{"formula": "rhombohedral Y12ScC7", "sg": "No. 148", "xc": "DFT (r2SCAN)", "average Bader volume of Y [Å³]": 22.9, "average Bader volume of Sc [Å³]": 10.7, "average Bader volume of C [Å³]": 21.2}
{"formula": "tetragonal PdPt12Sn3", "sg": "No. 123", "xc": "DFT (r2SCAN)", "average Bader volume of Pd [Å³]": 13.9, "average Bader volume of Pt [Å³]": 16.9, "average Bader volume of Sn [Å³]": 13.3}
{"formula": "RbYb(SO4)2", "sg": "P2/c", "xc": "DFT (r2SCAN)", "average Bader volume of Rb [Å³]": 26.2, "average Bader volume of Yb [Å³]": 11.8, "average Bader volume of S [Å³]": 3.5, "average Bader volume of O [Å³]": 15.6}
{"formula": "SrRhPdSn2", "sg": "P4/nmm", "xc": "DFT (r2SCAN)", "average Bader volume of Sr [Å³]": 19.2, "average Bader volume of Rh [Å³]": 22.6, "average Bader volume of Pd [Å³]": 24.8, "average Bader volume of Sn [Å³]": 23.3}
{"formula": "cubic vacancy-ordered double perovskite rubidium hexaiodostannate", "xc": "r2SCAN+rVV10", "average Bader volume of Rb [Å³]": 32.1, "average Bader volume of Sn [Å³]": 17.6, "average Bader volume of I [Å³]": 49.8}
{"formula": "monoclinic MnPt2Zn6", "sg": "No. 12", "xc": "DFT (r2SCAN)", "average Bader volume of Mn [Å³]": 11.1, "average Bader volume of Pt [Å³]": 20.1, "average Bader volume of Zn [Å³]": 12.7}
{"formula": "trigonal SrAgRhF6", "sg": "No. 149", "xc": "DFT (r2SCAN)", "average Bader volume of Ag [Å³]": 20.2, "average Bader volume of Sr [Å³]": 18.4, "average Bader volume of Rh [Å³]": 11.9, "average Bader volume of F [Å³]": 15.3}
{"formula": "Mg4Nb2O9", "sg": "P-3c1", "xc": "DFT (r2SCAN)", "average Bader volume of Mg [Å³]": 4.7, "average Bader volume of Nb [Å³]": 9.1, "average Bader volume of O [Å³]": 13.8}
{"formula": "tetragonal FePt2", "sg": "No. 139", "xc": "DFT (r2SCAN)", "average Bader volume of Fe [Å³]": 9.6, "average Bader volume of Pt [Å³]": 16.8}
{"formula": "monoclinic chromium antimonate (CrSbO4)", "sg": "No. 14", "xc": "r2SCAN+U", "average Bader volume of Cr [Å³]": 7.8, "average Bader volume of Sb [Å³]": 8.8, "average Bader volume of O [Å³]": 12.1}
{"formula": "Sr2Cu4AuSb3", "sg": "P-4m2", "xc": "DFT (r2SCAN)", "average Bader volume of Sr [Å³]": 19.1, "average Bader volume of Cu [Å³]": 16.1, "average Bader volume of Au [Å³]": 25.2, "average Bader volume of Sb [Å³]": 29.2}
{"formula": "Sr3In2Ga4", "sg": "C2/m", "xc": "DFT (r2SCAN)", "average Bader volume of Sr [Å³]": 21.6, "average Bader volume of In [Å³]": 34.6, "average Bader volume of Ga [Å³]": 29.6}
{"formula": "tetragonal Ni4Rh5", "sg": "No. 139", "xc": "DFT (r2SCAN)", "average Bader volume of Ni [Å³]": 10.8, "average Bader volume of Rh [Å³]": 14.1}
{"formula": "monoclinic ScZr4Ru", "sg": "No. 12", "xc": "DFT (r2SCAN)", "average Bader volume of Sc [Å³]": 12.7, "average Bader volume of Zr [Å³]": 21.1, "average Bader volume of Ru [Å³]": 29.8}
{"formula": "tetragonal Ti2SiP3", "sg": "No. 115", "xc": "DFT (r2SCAN)", "average Bader volume of Ti [Å³]": 9.2, "average Bader volume of Si [Å³]": 12.7, "average Bader volume of P [Å³]": 18.3}
{"formula": "trigonal FrNaPbF6", "sg": "No. 149", "xc": "DFT (r2SCAN)", "average Bader volume of Fr [Å³]": 43.0, "average Bader volume of Na [Å³]": 8.4, "average Bader volume of Pb [Å³]": 13.3, "average Bader volume of F [Å³]": 18.5}